Calculated properties

compound  symmetry  system  functional  calculated energy gap [eV]
SrCuMnSe3  #11  -  DFT-HSE06  0.00
CaZnGe  #189  (10-10) facet, 17.9 Å slab  HISS  0.00
AuCuSnBi  P3m1  (11-20) surface, 8.7 Å film  DFT (LDA)  0.00
TiWO5  #8  (010) facet, 7.6 Å slab  DFT-HSE06  3.79
Tl2HgGeTe4  #121  -  HISS+SOC  0.72
Sr2Ni2SnGe3  #8  -  DFT-HSE06  0.00
BiAsSe3  #160  isolated sheet, 3 ML  DFT-HSE06  0.86
AgCu3  #123  (110) facet, 7.6 Å slab  HSE03  0.00